Calculated properties

Task: estimate the HSE06 at r2SCAN's lattice result for interstitial Si in β-Si3N4 in P63/m (charge +2, C1 symmetry).
Answer: mean Si–N distance (defect Si to 2 N neighbours) 2.064 angstrom

Task: estimate the hybrid DFT (HSE06) result for one N atom replacing one O atom in a-InGaZnO₄ cooled at a rate of 270 K ps⁻¹ (E_F = E_C, relative to ½N₂ and ½O₂, O site bonded in the pristine host to Zn at 1.89, 1.95 and 2.10 Å and In at 2.17 Å) (remark: a learned potential made the glass; not checked against measurements, and a related check on crystals missed; one site in one model).
Answer: charged-state formation energy (q = +1) 5.34 eV and charged-state formation energy (q = -1) 3.35 eV

Q: What does DFT-LDA give for wurtzite AlN with Y on 33.3% of the cation sites ((0001) film at -3% biaxial strain, one quasi-random Al32Y16N48 cell) (remark: the same calculation in r2SCAN+rVV10 missed its lab check)?
A: The k_t^2 is 6.6 %.

Q: What does r2SCAN ΔSCF on r2SCAN+rVV10 geometries give for a Si atom (in SiH3; bonded to 3 H, and to Si of the surface) of the adsorbed product of the step Si-H* + SiH3(NiPr2) → Si-SiH3* + HNiPr2 on hydrogen-passivated Si(100)-2×1 surface with a single H on every dimer atom (at a coverage of 0.85/nm²) (remark: not checked against measurements; the product may have lower forms)?
A: The ΔBE(Si 2p3/2) vs. Si bonded to 3 H and N in SiH₃(NiPr₂)(g) is -1.61 eV, the initial-state part of the Si 2p3/2 shift (relative to Si bonded to 3 H and N in gaseous SiH3(NiPr2)) is 0.38 eV and the final-state (screening) part of the Si 2p3/2 shift (relative to Si bonded to 3 H and N in gaseous SiH3(NiPr2)) is -1.99 eV.